| formula | symmetry | theory | optical index n | linear birefringence |
|---|---|---|---|---|
| Br₃OW | Immm, no. 71 | r2SCAN, of the electrons alone, at long wavelengths | 2.405 | 0.658 |
| Br₂O₆V₂Zr | P-3m1, no. 164 | r2SCAN, of the electrons alone, at long wavelengths | 2.043 | 0.050 |
| F₂OPb₂ | P4₂/mcm, no. 132 | r2SCAN, of the electrons alone, at long wavelengths | 1.917 | 0.066 |
| YCuAsI | P-3m1 | r2SCAN, of the electrons alone, at long wavelengths | 2.905 | 0.713 |
| Hf₃O₉Ra₂Sr | P2₁/c, no. 14 | r2SCAN, of the electrons alone, at long wavelengths | 2.075 | 0.007 |
| AsCuLi₂ | F-43m, no. 216 | r2SCAN, of the electrons alone, at long wavelengths | 3.630 | 0.000 |
| S₂ScTl | R-3m, no. 166 | r2SCAN, of the electrons alone, at long wavelengths | 2.799 | 0.153 |
| laurite (RuS₂) | - | r2SCAN, of the electrons alone | 3.805 | 0.000 |
| AcF₆Li₂Rb | P4/mmm, no. 123 | r2SCAN, of the electrons alone, at long wavelengths | 1.564 | 0.020 |
| Ba₅Ge₂Hf₅S₁₉ | P2₁, no. 4 | r2SCAN, of the electrons alone, at long wavelengths | 2.723 | 0.041 |
| Y2ZrO5 | P21/c | r2SCAN, of the electrons alone, at long wavelengths | 2.052 | 0.085 |
| Co₂O₃ | R-3c, no. 167 | r2SCAN, of the electrons alone, at long wavelengths | 3.506 | 0.209 |